Computed values

Calculations on a top Zr atom (originally bonded to 6 O) carrying 4 CH3COO (the surface has 4 H on its O atoms) on bare monoclinic ZrO2(-111) (1.33 nm² cell) with r2SCAN+rVV10 (remark: a state may be metastable) yield an atoms-in-molecules (AIM) Bader charge of Zr of 2.75 e, a total net charge on the ligands (Bader) of -2.97 e, an outward relaxation of the Zr atom of 0.25 Å, a minimum bond length of the Zr atom to the surface of 2.12 Å and a Nb(Zr–surface), remaining of 5.

With r2SCAN+rVV10, we obtain for the added Zr atom (originally bonded to 6 F) carrying 2 Me2amd (the surface has 2 F fewer; Me2amd = N,N'-dimethylacetamidinate) on β-ZrF4(100) with one additional formula unit of ZrF4 (simulation cell with a 1.54 nm² cross-section parallel to the surface) an atoms-in-molecules (AIM) Bader charge of Zr of 2.69 e, a total net charge on the ligands (Bader) of -0.98 e, an outward relaxation of the Zr atom of 0.20 Å, a minimum bond length of the Zr atom to the surface of 2.15 Å and a Nb(Zr–surface), remaining of 4.

With r2SCAN+rVV10, we obtain for a top Zr atom (originally bonded to 6 F) carrying 2 HCOO (the surface has 2 F fewer) on beta-ZrF4 (100) (simulation cell with a 1.54 nm² cross-section parallel to the surface) an atoms-in-molecules (AIM) Bader charge of Zr of 2.89 e, a total net charge on the ligands (Bader) of -1.33 e, an outward relaxation of the Zr atom of 0.12 Å, a minimum bond length of the Zr atom to the surface of 2.10 Å and a Nb(Zr–surface), remaining of 5.